First-principles data

formula	space group	method	result
RbKTl₂Te₂	P3̄m1, trigonal	r2SCAN+rVV10 shifted to the HSE06 gap	RI (long-wavelength limit) 2.90; optical dielectric constant 8.43; real part of the complex refractive index at 589 nm 3.69; long-wavelength Δn 0.095; birefringence value (Δn) at λ = 589 nm 0.154; absorption threshold for vertical transitions at α = 1 μm⁻¹ 2.07 eV
FrRbAt₂	R3̄m, rhombohedral	r2SCAN+rVV10 shifted to the HSE06 gap	RI (long-wavelength limit) 1.79; optical dielectric constant 3.21; real part of the complex refractive index at 589 nm 1.85; long-wavelength Δn 0.005; birefringence value (Δn) at λ = 589 nm 0.007; Abbe number 20
LiAg₂SbSe₄	I4̄, tetragonal	r2SCAN+rVV10 shifted to the HSE06 gap	RI (long-wavelength limit) 2.84; optical dielectric constant 8.09; real part of the complex refractive index at 589 nm 3.13; long-wavelength Δn 0.010; birefringence value (Δn) at λ = 589 nm 0.049; absorption threshold for vertical transitions at α = 1 μm⁻¹ 1.26 eV
BaYAgTe₂S	Cmcm, orthorhombic	r2SCAN+rVV10 shifted to the HSE06 gap	RI (long-wavelength limit) 2.70; optical dielectric constant 7.31; real part of the complex refractive index at 589 nm 3.09; long-wavelength Δn 0.075; birefringence value (Δn) at λ = 589 nm 0.348; absorption threshold for vertical transitions at α = 1 μm⁻¹ 2.12 eV
Li₂GeMoN₄	I4̄, tetragonal	r2SCAN shifted to the HSE06 gap	RI (long-wavelength limit) 2.41; optical dielectric constant 5.83; real part of the complex refractive index at 589 nm 2.54; long-wavelength Δn 0.082; birefringence value (Δn) at λ = 589 nm 0.089; Abbe number 14
NaMnIBr₂	P2₁/m, monoclinic	r2SCAN+U+rVV10 shifted to the HSE06 gap	RI (long-wavelength limit) 1.89; optical dielectric constant 3.57; real part of the complex refractive index at 589 nm 1.94; long-wavelength Δn 0.048; birefringence value (Δn) at λ = 589 nm 0.058; Abbe number 25
NASICON-type silver titanium phosphate	-	r2SCAN shifted to the HSE06 gap	RI (long-wavelength limit) 1.86; optical dielectric constant 3.44; real part of the complex refractive index at 589 nm 1.91; long-wavelength Δn 0.047; birefringence value (Δn) at λ = 589 nm 0.057; Abbe number 21
C₁₇H₁₅BrOS	P2₁, monoclinic	r2SCAN+rVV10 shifted to the HSE06 gap	RI (long-wavelength limit) 1.90; optical dielectric constant 3.62; real part of the complex refractive index at 589 nm 2.01; long-wavelength Δn 0.526; birefringence value (Δn) at λ = 589 nm 0.698; Abbe number 9.2
CaBi₂GaO₆	R3, rhombohedral	r2SCAN shifted to the HSE06 gap	RI (long-wavelength limit) 2.43; optical dielectric constant 5.90; real part of the complex refractive index at 589 nm 2.46; long-wavelength Δn 0.098; birefringence value (Δn) at λ = 589 nm 0.335; absorption threshold for vertical transitions at α = 1 μm⁻¹ 1.38 eV
Cs3Pm2SmTe6	C2/m	r2SCAN+rVV10 shifted to the HSE06 gap	RI (long-wavelength limit) 2.48; optical dielectric constant 6.15; real part of the complex refractive index at 589 nm 2.81; long-wavelength Δn 0.129; birefringence value (Δn) at λ = 589 nm 0.252; absorption threshold for vertical transitions at α = 1 μm⁻¹ 2.63 eV
Cr₂RuSe₄	P1̄, triclinic	r2SCAN shifted to the HSE06 gap	RI (long-wavelength limit) 4.02; optical dielectric constant 16.1; real part of the complex refractive index at 589 nm 3.75; long-wavelength Δn 0.563; birefringence value (Δn) at λ = 589 nm 0.460; absorption threshold for vertical transitions at α = 1 μm⁻¹ 0.86 eV
Ac₃ScRh₂O₉	P3̄m1, trigonal	r2SCAN shifted to the HSE06 gap	RI (long-wavelength limit) 2.26; optical dielectric constant 5.10; real part of the complex refractive index at 589 nm 2.32; long-wavelength Δn 0.002; birefringence value (Δn) at λ = 589 nm 0.002; Abbe number 26
C₆H₇NS	Pc, monoclinic	r2SCAN+rVV10 shifted to the HSE06 gap	RI (long-wavelength limit) 1.88; optical dielectric constant 3.53; real part of the complex refractive index at 589 nm 1.94; long-wavelength Δn 0.385; birefringence value (Δn) at λ = 589 nm 0.456; Abbe number 18
CuHgPtO₄	Imma, orthorhombic	r2SCAN shifted to the HSE06 gap	RI (long-wavelength limit) 2.61; optical dielectric constant 6.79; real part of the complex refractive index at 589 nm 2.93; long-wavelength Δn 0.161; birefringence value (Δn) at λ = 589 nm 0.189; absorption threshold for vertical transitions at α = 1 μm⁻¹ 2.40 eV
NaAc₄AuO₈	Cmmm, orthorhombic	r2SCAN shifted to the HSE06 gap	RI (long-wavelength limit) 2.02; optical dielectric constant 4.07; real part of the complex refractive index at 589 nm 2.06; long-wavelength Δn 0.114; birefringence value (Δn) at λ = 589 nm 0.130; Abbe number 34
PtP2S6	R3	r2SCAN+rVV10 shifted to the HSE06 gap	RI (long-wavelength limit) 2.98; optical dielectric constant 8.86; real part of the complex refractive index at 589 nm 3.80; long-wavelength Δn 0.459; birefringence value (Δn) at λ = 589 nm 0.840; absorption threshold for vertical transitions at α = 1 μm⁻¹ 2.22 eV